DFT results

r2SCAN+rVV10 run on free-standing (100) slab of polar orthorhombic (Pca21) HfO₂ with 6 cation layers, polar axis c, 1×2 cell, bare, doped with 2 N for O and 1 O vacancy per 51 Å² cell, dopants in the outermost cation layer (remark: not checked against measurements; the doped film is only metastable) finished: mean number of cations bound to N = 4, mean bond length of N = 2.130 Å, mean Bader charge of N = -1.66 e, shortest distance from N to N = 4.86 Å, shortest distance from N to O vacancy = 3.92 Å, mean change in the bond vectors far from the dopants = 0.03 Å
r2SCAN+rVV10 run on free-standing (100) slab of polar orthorhombic (Pca21) ZrO₂ with 6 cation layers, polar axis c, 1×2 cell, bare, doped with 2 N for O and 1 O vacancy per 51 Å² cell, dopants in the middle layers (remark: not checked against measurements; the doped film is only metastable) finished: mean number of cations bound to N = 4, mean bond length of N = 2.140 Å, mean Bader charge of N = -1.67 e, shortest distance from N to N = 2.77 Å, shortest distance from N to O vacancy = 3.79 Å, mean change in the bond vectors far from the dopants = 0.12 Å